Simulation summary

rev-vdW-DF2 predicts that lithium metathioborate in No. 156 (-2% uniaxial strain along [0001]) has a hole mass (harmonic mean over directions) of 0.873 m_e, an energy relative to the unstrained cell of 2.404 meV/atom and a uniaxial stress, positive in tension of -2.585 GPa.

GGA-PBE predicts that the Ga-Al compound GaAl₂ in No. 139 has a density of states within about 0.2 eV of the Fermi level of 0.405 states/eV per atom.

r²SCAN gives the Hf-Ti-Ga compound Hf₃Ti₂Ga₃ in No. 193 (+1.2% biaxial strain in the (0001) plane) a volume of 18.4 Å³/atom.

vdW-DF predicts that WReS₄ (tungsten rhenium sulfide) in No. 160 (remark: doubtful: it includes the strain energy of another functional's geometry) has a formation energy of -0.57 eV/atom.

GGA-PBE gives NaCl-type lithium bromide (at 0.5 GPa) a hole mass (harmonic mean over directions) of 1.080 m_e.

r²SCAN predicts that KAgO (potassium silver oxide) in No. 160 has a formation energy of -0.54 eV/atom.

GGA-PBEsol gives ScInO3 in R32 (R32 order with 88% unlike pairs) a formation energy of -2.62 eV/atom.

HSE gives a two-dimensional crystal of HfSnS₄ (hafnium tin sulfide) an electron affinity of 6.12 eV.

GGA-PBEsol gives a two-dimensional crystal of ordered Hf₀.₅Ti₀.₅S₂ (+3% biaxial strain in its plane) a calculated smallest direct gap of 0.644 eV.

GGA-PBE predicts that LiAuB₂Si₂ in No. 164 has a lowest optical phonon at the zone centre (negative if imaginary) of -95.52 cm⁻¹.

GGA-PBEsol gives WMo₂N₃ (tungsten molybdenum nitride) in No. 12 a shortest distance from W to its first shell of neighbours of 2.150 Å and a longest distance from W to its first shell of neighbours of 2.164 Å.

GGA-PBEsol gives PdNiSi₄ (palladium nickel silicide) in No. 166 a volume of 14.5 Å³/atom.

optB88-vdW predicts that MoSTe in No. 160 (+2% uniaxial strain along [1-100]) (remark: without LO-TO splitting) has a highest zone-center phonon of 392 cm-1.

GW (G0W0 from PBE) gives HfSiC2 in R3m (+2.25% biaxial strain in the (0001) plane) a calculated smallest direct gap of 1.810 eV.

LAK gives ordered Ga₀.₅Al₀.₅As₀.₅Sb₀.₅ in No. 160 (+1.5% uniaxial strain along [0001], other dimensions held) a calculated band gap of 0.91 eV.

PET-OMAD-S+D3(BJ) (machine-learned potential) predicts that rhombohedral perovskite lanthanum gallate (+2.4% biaxial strain in the (0001) plane, other dimensions held) has a lowest optical phonon at the zone centre (negative if imaginary) of 43.21 cm⁻¹.

WC gives ordered Si₀.₅Ge₀.₅ in No. 51 (+2.4% biaxial strain in the (100) plane) an energy relative to the unstrained cell of 13.71 meV/atom and a mean in-plane stress, positive in tension of 4.051 GPa.

DFT-LDA predicts that titanium monosilicide in No. 65 (at 7.5 GPa) (remark: without LO-TO splitting) has a highest zone-center phonon of 398 cm-1.

r²SCAN predicts that ordered BaZr₀.₅Ti₀.₅O₃ in No. 225 has a formation energy of -3.51 eV/atom.

GGA-PBE gives the Cd-Pd-Au compound CdPd₆Au in No. 123 a density of states within about 0.2 eV of the Fermi level of 1.025 states/eV per atom.

GLLB-SC predicts that ferroelectric lithium niobate in No. 161 (+3% biaxial strain in the (11-20) plane, other dimensions held) has a calculated band gap of 5.83 eV. When unstrained LiNbO3 (R3c) is measured, the optical gap is 3.7 eV (298 K).

GGA-PBE gives La₃CrGeSi in No. 62 a largest spin moment on one atom of 3.130 μB.

GGA-PBEsol gives ordered Hf₀.₂₅Ti₀.₇₅O₂ in No. 71 (+1.5% biaxial strain in the (001) plane) a lattice constant a of 6.114 Å, a lattice constant b of 6.649 Å, a lattice constant c of 6.564 Å, a density of 5.602 g/cm³, a mean distance to the nearest neighbour of 1.973 Å and a shortest distance from O to its first shell of neighbours of 1.962 Å.

MACE-MPA-0 (machine-learned potential) predicts that CaCu5-type LaCo₅ in No. 191 (-0.75% biaxial strain in the (0001) plane) has an energy relative to the unstrained cell of 0.770 meV/atom and a mean in-plane stress, positive in tension of -1.145 GPa.